First-principles data

| Crystal | Symmetry | Method | Volume [Å³ per atom] |
|---|---|---|---|
| tetragonal Zr2NiOsBi2 | No. 122 | r²SCAN | 21.4 |